Calculated properties

## Ta$_3$O$_6$N(0 1 0) surface in Cm, No. 8
DFT-r2SCAN results
surface energy: 1.11 J/m2

## CuBe2 in Fd-3m, (100) surface
DFT-r2SCAN results
work function: 4.85 eV

## α-germanium monotelluride, temperature: 300
DFT-HSE06 results
lattice thermal conductivity along c at 300 K by the Boltzmann equation in HSE06: 2.75 W/(m K)
experimental value: thermal conductivity = 3.37 W/(m K) (rhombohedral, polycrystal, 7.8e+20 carriers per cm³, 298 K, lattice part)

## BeH2 in I-42d
r2SCAN, from the elastic constants results
longitudinal sound speed of a polycrystal: 8.52 km/s
shear sound speed of a polycrystal: 5.64 km/s
Debye temperature from the elastic constants: 914 K